With HSE06, we obtain for wurtzite CdS in P63mc a density of 4.695 g/cc, an average distance from each atom to its closest neighbor of 2.549 Å, a unit-cell parameter a of 4.172 Å, a lattice parameter c of 6.780 Å and an average distance between S and its 4 nearest neighbours of 2.551 Å. In the lab, it shows a density of 4.82 g/cm³ (greenockite, hexagonal) and a = 4.14, c = 6.75 Å (wurtzite).
With r2SCAN, we obtain for ordered Na0.5Li0.5ScS2 in P3m1 (1/1 superlattice) a density of 2.661 g/cc, an average distance from each atom to its closest neighbor of 2.632 Å, a unit-cell parameter a of 3.715 Å, a lattice parameter c of 12.96 Å, an average distance between Na and its 6 nearest neighbours of 2.835 Å and an average distance between Li and its 6 nearest neighbours of 2.749 Å.
Calculations on AgSb in Pmma with r2SCAN yield a density of 8.351 g/cc, an average distance from each atom to its closest neighbor of 2.933 Å, a unit-cell parameter a of 5.925 Å, a length of lattice vector b of 3.977 Å, a lattice parameter c of 7.750 Å and an average distance between Sb and its 12 nearest neighbours of 3.396 Å.
With r2SCAN, we obtain for ordered Zr0.5Hf0.25Ti0.25Si in Pm (1/1 superlattice) a density of 6.444 g/cc, an average distance from each atom to its closest neighbor of 2.563 Å, a unit-cell parameter a of 5.223 Å, a length of lattice vector b of 3.748 Å, a lattice parameter c of 6.860 Å and an interaxial angle β in the conventional cell of 90.44 deg.
Calculations on intermetallic Ru6Co4CuNi in P3m1 (1/1 superlattice) with PBEsol yield a density of 10.95 g/cc, an average distance from each atom to its closest neighbor of 2.502 Å, a unit-cell parameter a of 2.628 Å, a lattice parameter c of 24.46 Å, an average distance between Ni and its 12 nearest neighbours of 2.566 Å and an average distance between Cu and its 12 nearest neighbours of 2.604 Å.
Calculations on ordered Hf0.5Zr0.5NiCuAl in P3m1 (1/1 superlattice) with r2SCAN yield a density of 8.001 g/cc, an average distance from each atom to its closest neighbor of 2.507 Å, a unit-cell parameter a of 4.128 Å, a lattice parameter c of 7.991 Å, an average distance between Zr and its 14 nearest neighbours of 2.894 Å and an average distance between Hf and its 14 nearest neighbours of 2.872 Å.
Calculations on Ga2ZnCuZr2Hf2 in R3m (4/4 superlattice) with r2SCAN yield a density of 9.367 g/cc, an average distance from each atom to its closest neighbor of 2.819 Å, a unit-cell parameter a of 4.659 Å, a lattice parameter c of 45.71 Å, an average distance between Zr and its 8 nearest neighbours of 2.865 Å and an average distance between Hf and its 8 nearest neighbours of 2.844 Å.
Calculations on ordered TiSe0.5S0.5 in P-6m2 (4/4 superlattice) with r2SCAN yield a density of 5.374 g/cc, an average distance from each atom to its closest neighbor of 2.531 Å, a unit-cell parameter a of 3.341 Å, a lattice parameter c of 26.43 Å, an average distance between Se and its 6 nearest neighbours of 2.583 Å and an average distance between S and its 6 nearest neighbours of 2.498 Å.
Calculations on intermetallic TaMoRh2 in P4/mmm (4/4 superlattice) with r2SCAN yield a density of 13.28 g/cc, an average distance from each atom to its closest neighbor of 2.754 Å, a unit-cell parameter a of 2.792 Å, a lattice parameter c of 30.97 Å, an average distance between Ta and its 12 nearest neighbours of 2.788 Å and an average distance between Mo and its 12 nearest neighbours of 2.760 Å.
With PBEsol, we obtain for intermetallic NbCo2 in Fd-3m a density of 9.581 g/cc, an average distance from each atom to its closest neighbor of 2.481 Å, a unit-cell parameter a of 6.636 Å and an average distance between Nb and its 16 nearest neighbours of 2.782 Å. Experiment gives it a = 6.758 Å (C15 Cu2Mg type).
With PBEsol, we obtain for intermetallic FePdNi4 in P-3m1 (1/1 superlattice) a density of 9.671 g/cc, an average distance from each atom to its closest neighbor of 2.471 Å, a unit-cell parameter a of 2.536 Å, a lattice parameter c of 12.24 Å, an average distance between Pd and its 12 nearest neighbours of 2.576 Å and an average distance between Fe and its 12 nearest neighbours of 2.500 Å.
With r2SCAN, we obtain for Ag2AsPSe2 in Pmn21 (2/2 superlattice) a density of 5.507 g/cc, an average distance from each atom to its closest neighbor of 2.366 Å, a unit-cell parameter a of 3.810 Å, a length of lattice vector b of 24.95 Å, a lattice parameter c of 6.084 Å and an average distance between P and its 4 nearest neighbours of 2.344 Å.